formula & symmetry & case & method & remark & highest Γ-point phonon frequency [cm-1] \\
\hline
MgCd2HgTe4 & P-42m & at 1 GPa & MACE-MPA-0 (machine-learned potential) & without LO-TO splitting & 227 \\
ordered Ge$_{1.5}$Si$_{1.5}$C & Pmm2 & - & HSE06 & without LO-TO splitting & 657 \\